DFT results

Task: estimate the DFT-HSE06 result for W₂N₃I₃ (Pm) (remark: doubtful: it includes the strain energy of another functional's geometry).
Answer: formation energy from the elements 0.05 eV/atom

Q: What does DFT-r2SCAN give for ordered Ta₀.₅Nb₀.₅C (C2/m)?
A: The formation energy from the elements is -0.72 eV/atom.

Q: What does WC give for SrPbIn2Al2Te8 (P422) (remark: doubtful: it includes the strain energy of another functional's geometry)?
A: The formation energy from the elements is -0.56 eV/atom.

Task: estimate the DFT-r2SCAN result for A15 V₃Au (Pm-3n).
Answer: formation energy from the elements -0.07 eV/atom

Task: estimate the PBEsol+D3 result for O₂BrF (Cc).
Answer: formation energy from the elements -0.28 eV/atom

Task: estimate the vdW-DF-C09 result for Sn₄SeS₃Te₄ (Cm) (remark: doubtful: it includes the strain energy of another functional's geometry).
Answer: formation energy from the elements -0.28 eV/atom

Task: estimate the SCAN result for Au₂Ag₃ (R-3m) (remark: doubtful: it includes the strain energy of another functional's geometry).
Answer: formation energy from the elements -0.06 eV/atom

Task: estimate the r2SCAN+rVV10 result for Co₂Pt₂Cu₃ (I4mm) (remark: doubtful: it includes the strain energy of another functional's geometry).
Answer: formation energy from the elements -0.02 eV/atom

Q: What does DFT-r2SCAN give for LaBi₂ (Cmce) (remark: doubtful: it includes the strain energy of another functional's geometry)?
A: The formation energy from the elements is -0.84 eV/atom.

Q: What does LAK give for ThCuNO (P4/nmm) (remark: doubtful: it includes the strain energy of another functional's geometry)?
A: The formation energy from the elements is -1.76 eV/atom.

Task: estimate the DFT-r2SCAN result for LiCo₂SbSe₄ (I-42m).
Answer: formation energy from the elements -0.23 eV/atom

Task: estimate the PET-OMat-S (machine-learned potential) result for AgCuHgGeS₄ (Ama2).
Answer: formation energy from the elements -0.17 eV/atom

Task: estimate the DFT-PBEsol result for Mg₂Au₂Ga (Immm).
Answer: formation energy from the elements -0.45 eV/atom

Q: What does PET-OMat-S (machine-learned potential) give for ordered In₀.₅Al₀.₅N (P3m1)?
A: The formation energy from the elements is -0.59 eV/atom.

Task: estimate the DFT-r2SCAN result for RhRu₄Ni₃ (P2/m).
Answer: formation energy from the elements 0.17 eV/atom

As measured, PbO2 (P42/mnm) has a formation enthalpy of -65.6 kcal/mol (298 K).
Q: What does DFT-PBEsol give for pyrite-type plumbic oxide?
A: The formation energy from the elements is -0.83 eV/atom.

Task: estimate the SevenNet-0 (machine-learned potential) result for CaTiF5 (C2/c).
Answer: formation energy from the elements -3.55 eV/atom

Task: estimate the GAM result for Ni7Sb (Fm-3m) (remark: doubtful: it includes the strain energy of another functional's geometry).
Answer: formation energy from the elements -0.12 eV/atom

Task: estimate the DFT-PBEsol result for Sr₃LaTa₂Fe₂O₁₂ (P1) (moments aligned ferromagnetically).
Answer: formation energy from the elements -2.74 eV/atom

Task: estimate the DFT-HSE06 result for mercuric molybdate (C2/c) (remark: doubtful: it includes the strain energy of another functional's geometry).
Answer: formation energy from the elements -1.44 eV/atom

Q: What does vdW-DF2 give for CdGaBiSe (R3m)?
A: The formation energy from the elements is -0.32 eV/atom.

Q: What does r2SCAN+D3(BJ) give for Si2SSe3 (C2/m) (C2/m order with 0% unlike pairs)?
A: The formation energy from the elements is -0.57 eV/atom.

Q: What does PET-OMat-S (machine-learned potential) give for Li3RhH6 (C2/m)?
A: The formation energy from the elements is -0.41 eV/atom.

Task: estimate the MACE-MPA-0 (machine-learned potential) result for Ga₂B₄AsSb₅ (Pmm2).
Answer: formation energy from the elements 0.24 eV/atom